Crystal; Space group; Case; Functional; Remark; Loss of lattice thermal conductivity (LTC) at 300 K [%]; 300 K thermal resistivity rise due to defects [m K/kW]
4H-SiC; P63mc; Cr on Si's site, 4H polytype, hexagonal (h) Si site, neutral, 2 unpaired electrons, 1e20 defects/cm³, averaged over directions; r²SCAN + T-matrix and Boltzmann transport; "this method missed its lab check; leaves out scattering by the defect's spin or reorientation"; 42; 1.7
diamond (carbon); -; substitutional yttrium, uncharged, spin moment 1 μ_B per defect, 1e20 defects per cm³; r²SCAN + T-matrix and Boltzmann transport; "this method missed its lab check; leaves out scattering by the defect's spin or reorientation; rough, as a distortion around the defect is nearly unstable"; 86; 2.6